DFT results

Task: estimate the transition-state theory on ωB97M-V//r2SCAN+rVV10 result for the reaction [C5H9O2]* + MoO2Cl2 → Cl* + [C5H9O2]MoO2Cl at a full inhibitor layer of pivalic acid (bound by tBuCOOH + OH* → C5H9O2* + H2O; 2.8 per nm²) on amorphous SiO$_2$ with 4.1 OH/nm² (1.45 nm² slab cell, gas phase at 10 Pa) (remark: not checked against measurements; one patch of a glass that a learned potential made; the slab has a lower form; with estimated vibrations).
Answer: log10 of the net rate per site in s⁻¹, ignoring competing reactions (250 °C) -11.2, log10 of the net rate per site in s⁻¹, ignoring competing reactions (400 °C) -8.8 and log10 of the net rate per site in s⁻¹, ignoring competing reactions (550 °C) -7.3